First-principles data

We ran LDA (VWN) on rock-salt TiN and found that its electronic density of states near the Fermi level (within about 0.2 eV) is 0.404 states/eV per atom.
We ran LAK on Mg2CdPb (space group F-43m) and found that its electronic density of states near the Fermi level (within about 0.2 eV) is 0.356 states/eV per atom.
We ran WC on Pt₃AgCuIn intermetallic (space group P-6m2, hexagonal) (at a pressure of 2.5 GPa) and found that its electronic density of states near the Fermi level (within about 0.2 eV) is 0.455 states/eV per atom.
When Mg₂CuGeO₄ (space group Cm, monoclinic) (uniaxial [001] strain of +1.5%, laterally clamped) is calculated with DFT (LDA), the electronic density of states near the Fermi level (within about 0.2 eV) is 0.339 states/eV per atom.
When Li4CoZnIn2 (space group R3m) (+1.6% biaxial strain in the (10-10) plane) is calculated with DFT-PBEsol, the electronic density of states near the Fermi level (within about 0.2 eV) is 0.468 states/eV per atom, the strain energy is 2.736 meV/atom and the average of the two in-plane principal stresses (tension taken as positive) is 1.697 GPa.
When ZrHfN₂ (zirconium hafnium nitride) (space group P4/mmm, tetragonal) is calculated with MS2, the electronic density of states near the Fermi level (within about 0.2 eV) is 0.298 states/eV per atom and the avg. Fermi velocity v_F is 10.51 10⁵ m/s.
We ran DFT (LDA) on diamond cubic Pb and found that its electronic density of states near the Fermi level (within about 0.2 eV) is 0.202 states/eV per atom, its avg. Fermi velocity v_F is 9.342 10⁵ m/s, its shear modulus (VRH average) is 12.95 GPa, its polycrystalline Young's modulus (Hill) is 34.63 GPa, its second-order elastic constant C11 is 47.12 GPa and its second-order elastic constant C12 is 29.47 GPa. When Pb (Fm-3m) is measured, the shear modulus is 5.59 GPa (293 K, typical value) and the Young's modulus is 16 GPa.
When HfZr2Nb2N5 (space group I4mm) is calculated with BLYP, the electronic density of states near the Fermi level (within about 0.2 eV) is 0.394 states/eV per atom.
We ran revTPSS on Sr2TiNbO6 (space group P4/mmm) and found that its electronic density of states near the Fermi level (within about 0.2 eV) is 0.199 states/eV per atom.
We ran LDA (VWN) on orthorhombic NiGe (space group Pnma) (at 6 GPa) and found that its electronic density of states near the Fermi level (within about 0.2 eV) is 0.276 states/eV per atom.
When NiSi (space group Pmmn) (-1.5% uniaxial strain along [100]) is calculated with DFT (r2SCAN), the electronic density of states near the Fermi level (within about 0.2 eV) is 0.251 states/eV per atom, the avg. Fermi velocity v_F is 6.100 10⁵ m/s, the strain energy is 0.801 meV/atom and the longitudinal stress in uniaxial tension (+) or compression (−) is -1.310 GPa.
When RuSi₂ (ruthenium silicide) (space group Fm-3m, cubic) is calculated with DFT-PBEsol, the electronic density of states near the Fermi level (within about 0.2 eV) is 0.739 states/eV per atom and the avg. Fermi velocity v_F is 5.618 10⁵ m/s.